We ran r2SCAN+rVV10 on Y-doped rutile TiO2 with 2 Y replacing Ti and 1 O vacancy per 8 formula units (film orientation: (001), biaxial strain: 0%, configuration: lowest-energy found, space group: Imm2) (remark: not checked against measurements) and found that its ECoN(Y) is 5.9, its largest deviation of Y from its ideal lattice site is 0.16 Å and its largest deviation of O from its ideal lattice site is 0.26 Å.
We ran CCSD(T)//ωB97X-D3(BJ) on the gas-phase dissociative electron attachment e⁻ + MoCl2(OMe) → MoCl2 + OCH3⁻ (remark: not checked against measurements) and found that its thermodynamic threshold energy at 0 K is 2.40 eV.
We ran harmonic transition-state theory on RPBE//rev-vdW-DF2 on scission of SiH3I* into SiH3* and I* on Si-terminated MnP-type RhSi(011) (cell axes ordered b < a < c) (remark: no saddle was found on the path) and found that its log10 of the site-normalized backward rate constant in s⁻¹ at unit coverages, 300 °C is 4.9 and its log10 of the probability of reaction per surface impingement from the gas at 300 °C is -4.6.
When As on Si's site next to interstitial F in α-quartz SiO2 (space group P3221) (charge -1, spin 1/2, about C1 symmetry, nucleus: O with 1 Si at 1.60 Å and 1 As at 1.84 Å, 1.84 Å from the atom with the most spin) is calculated with HSE (remark: this charge is never the stable one), the ¹⁷O A-tensor eigenvalue of smallest magnitude is -87.4 MHz, the ¹⁷O A-tensor eigenvalue of intermediate magnitude is -88.1 MHz, the principal component of A(¹⁷O) with the largest absolute value is -153 MHz and the core-polarization contribution to the ¹⁷O isotropic hyperfine coupling constant is 16.3 MHz.
When the first transition state in the aqueous cleavage of the Ge-Ge bond of Ge(GeH3)F2-GeH3 (a cluster model of germanium) by water (3 further explicit waters, in pure water, direct path with no adduct; at this point: Ge-O forms, Ge-Ge breaks and H transfer) is calculated with B3LYP-D4/C-PCM, the Ge-Ge bond distance (bond to the leaving group) is 3.613 Å, the imaginary frequency magnitude is 60 cm⁻¹, the germanium–oxygen separation along the forming bond is 1.802 Å and the entering group–reaction centre–leaving group angle is 67 deg.
We ran GGA-PBEsol on a W_Ti center in C54 TiSi2 (remark: not checked against measurements) and found that its change in defect formation energy at -1.5% volumetric strain under hydrostatic deformation is -37 meV, its change in defect formation energy at +1.5% volumetric strain under hydrostatic deformation is 39 meV, its strain-induced change in formation energy, (001) biaxial strain of -2% is -81 meV, its strain-induced change in formation energy, (001) biaxial strain of +2% is 77 meV, its strain-induced shift in formation energy, uniaxial stress along [100], ε = -1% is -16 meV and its strain-induced shift in formation energy, uniaxial stress along [100], ε = +1% is 16 meV.
When antiparallel-stacked bilayer HfS2 (AbC CbA) (out-of-plane pressure of 2 GPa, stacking labeled bottom to top, anions in uppercase) is calculated with LDA (remark: not checked against measurements), the total energy (enthalpy) minus that of the AbC AcB stacking is 108.24 meV per unit cell and the vdW gap d_vdW (atomic plane to atomic plane) is 3.126 Å.
When the reaction NiCp(NO)* + O* → Ni(cyclo[CCHCHCHCH])(NO)* + OH* on Ni(111) is calculated with harmonic transition-state theory on optB88-vdW//rev-vdW-DF2 (remark: the same calculation in rev-vdW-DF2 missed its lab check on barriers), the common logarithm of the rate constant of the forward reaction in s⁻¹ per site, at 200 °C and unit coverages is 0.7, the common logarithm of the rate constant of the forward reaction in s⁻¹ per site, at 300 °C and unit coverages is 2.8 and the common logarithm of the rate constant of the forward reaction in s⁻¹ per site, at 400 °C and unit coverages is 4.2.
We ran optB88-vdW//r2SCAN+rVV10 on tetrakis(ethylmethylamido)hafnium adsorbed on pristine TiN(100) (1.16 nm² supercell) (remark: not checked against measurements; crowded by its periodic images) and found that its energy change on adsorption of the intact molecule (negative if bound) is -2.68 eV.
We ran r2SCAN+rVV10 on an O vacancy near the interface of amorphous HfO2 on monolayer MoS2 (2.1 Å into the amorphous HfO2 from interface 1, at a site bonded to 3 Hf) (remark: one site in one model; shallow levels aren't counted; a lower structure may be missing) and found that its stable net charge for a Fermi energy anywhere between the band edges of the MoS2 monolayer is 2 e.
We ran LAK on r2SCAN geometries on interstitial H (charge 0; as H on metal; nearest metals Zn at 1.7 Å, In at 2.0 Å, Zn at 3.1 Å, In at 3.2 Å and Ga at 3.3 Å) in amorphous In-Ga-Zn oxide (In:Ga:Zn = 2:1:2) (remark: not checked against measurements; a learned potential made the glass; the structure isn't a minimum in HSE06; this form is never the stable one in HSE06) and found that its standard deviation of the complete electron paramagnetic resonance line shape from hyperfine coupling to indium, gallium and hydrogen nuclei is 20.8 mT, its root-mean-square width of the entire electron spin resonance spectrum arising from indium, gallium and hydrogen hyperfine interactions (neglecting the nucleus that broadens it most) is 17.4 mT and its spin participation ratio (as a fraction of a cell of about 160 atoms) is 0.054.
When a vacancy of Ga next to interstitial F in wurtzite GaN (space group P63mc) (charge -1, spin 1/2, about C1 symmetry, nucleus: F with 1 N at 1.44 Å, part of the defect, 2.51 Å from the atom with the most spin) is calculated with r2SCAN on HSE06 geometries (remark: in a test radical the isotropic part was over 25% off the all-electron value), the isotropic ¹⁹F hyperfine coupling constant is 25.0 MHz and the ¹⁹F dipolar hyperfine coupling T (A∥ = A_iso + 2T) is 46.8 MHz.
When a surface O atom (bonded to H and 2 Al, and to Al of the adsorbate; donating 2 H bonds to O; level with the adsorbate-free surface's top heavy atom) beside intact adsorbed AlCl on hydroxylated α-Al2O3(0001), with 15.3 bridging OH per nm² (coverage 0.73 per nm²) is calculated with HSE06 ΔSCF on r2SCAN+rVV10 geometries (remark: its lab check passed, but had no case like this; partly dissociated, with a bond stretched by over 18%), the oxygen 1s ionisation energy referred to the adsorbate-free surface's vacuum level after calibration against a single measured line is 535.90 eV and the EB(O 1s) − EB(substrate O 1s) is 1.75 eV.
We ran DD-PBE0 on r2SCAN+rVV10 geometries on SrTiO3 perovskite (epitaxial (111) film, 0% in-plane biaxial strain, R3c symmetry) (remark: not checked against measurements; its symmetry isn't settled) and found that its calculated E_gap is 3.43 eV.
When a P_O center in ZnGaInO4 (space group #10) (cation-ordered structure, O site coordinated by 3 In + 1 Zn, average distance 2.12 Å, total magnetic moment 0 μB for q = +7 and 1 μB for q = +6, metastable configuration for q = +7) is calculated with HISS (remark: it has rearranged away from the named sites; one charge is never the lowest (negative U); an unsure charge correction), the configuration coordinate displacement ΔQ for the +7/+6 transition is 8.62 amu^½ Å and the maximum ionic displacement between the +7 and +6 charge states is 0.61 Å.
We ran ωB97M-V/SMD//B3LYP-D4 on the breaking of the Si-O bond in a cluster model of SiO2, SiF3-OSi(OH)F2, on reaction with F⁻ in the aqueous phase (3 extra explicit H2O, [etchant] = 1 M, associative pathway) (remark: this method missed its lab check; no saddle was found, so a constrained structure stands in for it) and found that its ΔG(separated reactants → TS1) for Si-O formation with 2 H transfers at 25 °C is 12.3 kJ mol⁻¹.
We ran optB88-vdW//rev-vdW-DF2 on the elementary step IrF5* + AlH3F* → IrHF5* + AlH2F* on Al/Ir-terminated IrAl(110) (remark: the same calculation in rev-vdW-DF2 missed its lab check; only an estimate, as no saddle converged) and found that its transition-state energy relative to the separately adsorbed reactants is 1.01 eV.
When CH3CH(CH3)CH2CH(CH3)CH3 on Ru(0001) is calculated with r2SCAN+rVV10//rev-vdW-DF2 (remark: the same calculation in rev-vdW-DF2 missed its lab check on binding energies), the harmonic ΔG_ads at 200 °C, 10 Pa is 0.19 eV, the harmonic ΔG_ads at 300 °C, 10 Pa is 0.44 eV and the harmonic ΔG_ads at 400 °C, 10 Pa is 0.68 eV.
When gaseous Zn(tBu)2 (name: bis(tert-butyl)zinc) is calculated with binary-encounter-Bethe (BEB) theory on Hartree-Fock orbitals with an ωB97M-V threshold (remark: not checked against measurements), the total electron-impact ionization cross section Q_ion(8 eV) is 0.0331 Å², the total electron-impact ionization cross section Q_ion(10 eV) is 0.492 Å², the total electron-impact ionization cross section Q_ion(12 eV) is 1.14 Å², the total electron-impact ionization cross section Q_ion(15 eV) is 3.16 Å², the total electron-impact ionization cross section Q_ion(20 eV) is 8.44 Å² and the total electron-impact ionization cross section Q_ion(30 eV) is 16.4 Å².
We ran HSE on an O-vacancy defect near the Hf0.5Zr0.5O2(100) (orthorhombic)/SiO2 (amorphous) interface (4.5 Å into the orthorhombic Hf0.5Zr0.5O2 layer from interface 2, coordinated by 1 Hf plus 2 Zr) (remark: one site in one model) and found that its total spin magnetic moment (q = -2) is 0.00 μB and its closest Hf···Zr approach across the vacancy at charge state -2 is 3.27 Å.
We ran harmonic transition-state theory on r2SCAN+rVV10//rev-vdW-DF2 on the reaction OSiO* → SiO* + O* on Ni/Si-terminated NiSi(111) (remark: the same calculation in rev-vdW-DF2 missed its lab check on barriers; the barrier may be too low, as DFT didn't follow the whole path) and found that its log10 of the forward rate constant in s⁻¹ at 200 °C is 7.6, its log10 of the forward rate constant in s⁻¹ at 300 °C is 8.5, its log10 of the forward rate constant in s⁻¹ at 400 °C is 9.1 and its log10 of the site-normalized backward rate constant in s⁻¹ at unit coverages, 300 °C is 4.5.
We ran r²SCAN on Pb on Hf's site in HfZrO4 (space group P-1) (an ordered alloy) (remark: this charge state isn't settled) and found that its r_min(Pb–O), charge state q = +2 is 2.08 Å and its displacement of Pb from the lattice site in charge state +2 is 0.14 Å.
When the step along [010] on the Al-ended (100) surface of RuAl (space group Pm-3m) (unreconstructed, one layer high, from the vicinal (401) surface with terraces 11.9 Å wide, second lowest-energy edge termination in PBEsol at midway chemical potentials, whose least coordinated atom is Al with 8 neighbours, with 0.5 fewer Al atoms per period than the crystal and its terraces would have) is calculated with GGA-PBEsol (remark: such dipoles came out smaller than the few measured ones), the step-induced dipole moment μ per edge repeat (μ > 0 lowers the work function) is -0.622 D.
We ran r2SCAN+rVV10 on the etch step (*GeH)(*Si)2SiH + H2O(g) → (*Si)2SiH(OH) + *GeH2 (H2O breaking the Si-Ge dimer bond) on dimerized Si0.5Ge0.5(100)-(2×1) with all dimer atoms singly capped by hydrogen (initial d(Si–H) = 1.49 Å, d(Si–Si) = 2.35 and 2.36 Å, d(Si–Ge) = 2.46 Å at the reacting Si, 2.46 Å bond cleaved, 1.22 nm² supercell) (remark: one random arrangement of the alloy) and found that its ZPE correction to Ea (adsorbed state → TS) is 0.01 eV, its transition-state ZPVE relative to that of the separated reactants is 0.05 eV, its zero-point energy correction to the adsorption energy prior to reaction is 0.04 eV and its ΔZPE_rxn (separated reactants → product) is -0.01 eV.
We ran ωB97M-V//ωB97X-D3(BJ) on gaseous MnMe(CO)2 (name: dicarbonyl(methyl)manganese) (remark: not checked against measurements) and found that its vertical ionization potential is 6.96 eV and its IE_ad is 6.39 eV.
When the reaction Al(CH2CHCH2)(N(CH3)2)* → Al(N(CH3)2)* + CH2CHCH2* on Al/Ni-terminated NiAl(110) is calculated with optB88-vdW//rev-vdW-DF2 (remark: this method puts whole depositions too far uphill), the reaction energy for separately adsorbed reactants and products is 0.68 eV.
When a Zn atom (neighbours O at 1.97, 1.98 and 2.06 Å; H at 1.65 Å; nearest metal Ga at 2.93 Å; 1.65 Å from the defect) at interstitial H (charge -1; as H on metal; nearest metals Zn at 1.7 Å, Zn at 1.9 Å, Ga at 2.4 Å, Ga at 3.2 Å and Zn at 3.3 Å) in amorphous Ga-Zn-O with Ga:Zn = 1:1 is calculated with LAK ΔSCF on r2SCAN geometries (remark: not checked against measurements; a learned potential made the glass; usually not the lowest form at this charge; without the cell's charged background, about 0.2 eV higher per unit of positive charge), the Zn 2p XPS binding energy shift vs. the mean over Zn atoms in the defect-free film is 0.10 eV.
We ran ωB97M-V//PBE0-D3(BJ) on the gas-phase reaction GaH2Ph → GaH2 + Ph (remark: not checked against measurements) and found that its BDE at 298 K is 364.7 kJ mol⁻¹, its reaction free energy at 298 K and 1 bar is 315 kJ mol⁻¹, its reaction free energy at 500 K and 1 bar is 281 kJ mol⁻¹ and its reaction free energy at 700 K and 1 bar is 248 kJ mol⁻¹.
When gaseous TeF2 (name: tellurium difluoride) is calculated with ωB97M-V//ωB97X-D3(BJ), the adiabatic electron affinity (EA_a) is 2.27 eV.
We ran PBEsol (partly with r2SCAN force constants) + T-matrix and Boltzmann transport on Sn on Zn's site in wurtzite ZnO (space group P63mc) (charge +2, no free-carrier scattering, 1e20 defects/cm³, averaged over directions) (remark: the same calculation in r2SCAN missed its lab check on dopants that give free carriers; the defect's scattering is probably a little low; the change in the bonds probably reaches beyond the atoms calculated) and found that its lattice thermal conductivity κL at 300 K for a boundary mean free path of 20 nm is 8.62 W m⁻¹ K⁻¹, its lattice thermal conductivity κL at 300 K for a boundary mean free path of 100 nm is 15.4 W m⁻¹ K⁻¹ and its lattice thermal conductivity κL at 300 K for a boundary mean free path of 1000 nm is 23.8 W m⁻¹ K⁻¹.
When AlH2F(a) → AlH2(a) + F(a) on the W(110) facet is calculated with RPBE//rev-vdW-DF2, the transition-state energy relative to the adsorbed reactant is 1.29 eV and the ETS relative to the gas-phase reactant is -1.58 eV.
When Ba-substituted perovskite SrTiO3 (1 Ba on Sr sites per 4 formula units) (stress-free, space group Pm) is calculated with r2SCAN+rVV10 (remark: not checked against measurements; a lower form of the perovskite cell exists), the ECoN(Sr) is 11.9, the largest deviation of Sr from its ideal lattice site is 0.08 Å, the average distance from Ti to its bonded neighbors is 1.952 Å, the min. Ti bond length is 1.897 Å, the ECoN(Ti) is 5.8 and the largest deviation of Ti from its ideal lattice site is 0.11 Å.